{"formula": "tin silicide (Sn7Si)", "sg": "I-42m, tetragonal", "xc": "GFN1-xTB (tight binding)", "remark": "doubtful", "volume [Å³/atom]": 21.1}
{"formula": "Nb4Ti3Mo2 intermetallic", "sg": "P-3m1, trigonal", "xc": "GGA-PBEsol", "lowest optical phonon at the zone centre (negative if imaginary) [cm⁻¹]": 76.49}
{"formula": "CuAl2 intermetallic", "sg": "Cmcm, orthorhombic", "case": "on the lattice of RhAl2", "measured": "unstrained CuAl2 (CuAl2 type, I4/mcm): band gap 0 eV (a metal, no gap)", "xc": "HSE12s", "calculated band gap [eV]": 0.00}
{"formula": "In4N3Te", "sg": "Pm-3m, cubic", "xc": "r²SCAN", "volume [Å³/atom]": 17.7}
{"formula": "BaPtPb3 intermetallic", "sg": "I4mm, tetragonal", "xc": "r²SCAN+SOC", "volume [Å³/atom]": 29.9}
{"formula": "strontium cobalt silicide (SrCoSi)", "sg": "P4/nmm, tetragonal", "xc": "r²SCAN", "remark": "without LO-TO splitting", "highest zone-center phonon [cm-1]": 398}
{"formula": "La2Cu3Ge", "sg": "Pmm2", "xc": "AM05", "density of states within about 0.2 eV of the Fermi level [states/eV per atom]": 0.655}
{"formula": "Sr2AgMg", "sg": "Amm2", "xc": "SevenNet-l3i5 (machine-learned potential)", "lowest optical phonon at the zone centre (negative if imaginary) [cm⁻¹]": 54.24}
{"formula": "magnesium scandium boride (MgScB4)", "sg": "Pmma, orthorhombic", "case": "2 + 2 superlattice", "xc": "r²SCAN", "density [g/cm³]": 3.179, "mean distance to the nearest neighbour [Å]": 2.024, "lattice constant a [Å]": 5.392, "lattice constant b [Å]": 3.520, "lattice constant c [Å]": 6.193, "mean distance from Mg to its 12 nearest neighbours [Å]": 2.510}
{"formula": "CaCuTeF", "sg": "P4/nmm", "xc": "vdW-DF3-opt2", "hole mass (harmonic mean over directions) [m_e]": 0.472, "elastic constant C11 [GPa]": 119.0, "elastic constant C12 [GPa]": 32.97, "elastic constant C13 [GPa]": 48.38, "elastic constant C33 [GPa]": 79.21}
{"formula": "magnesium vanadium oxide (MgVO3)", "sg": "Cmcm, orthorhombic", "case": "-3% uniaxial strain along [001], other dimensions held", "xc": "HSE", "magnetic moment [μB/atom]": 0.20}
{"formula": "tantalum niobium vanadium carbide (Ta2NbV3C3)", "sg": "P3m1, trigonal", "xc": "DFT-LDA", "volume [Å³/atom]": 11.9}